DFT results

F6 In1 Mn1 Sc1 [P312, #149]; r2SCAN+U; electron mass (in the ab plane) 0.75 m_e; electron mass (along c) 0.59 m_e